Calculated properties

Ru<sub>2</sub>Pt<sub>3</sub> in R-3m, #166, +0.8% biaxial strain in the (0001) plane by PBEsol => theoretical electronic band gap 0.00 eV
ZnLa<sub>2</sub> in Cmcm, #63 by PBEsol => ρ 6.704 g cm⁻³, ⟨d<sub>NN</sub>⟩ 3.138 Å, a-axis length 3.724 Å, b 16.89 Å, unit-cell parameter c 5.405 Å, average distance from the Zn site to its 12 nearest neighbors 3.373 Å